DFT results

Compound, Space group, Theory, Cell volume per atom [Å³/atom]
MnFe4Pt4Ni, "P4mm, no. 99", PET-OMat-S (machine-learned potential), 14
Cd4Zn4Se7Te, Pmm2, PET-OMat-S (machine-learned potential), 27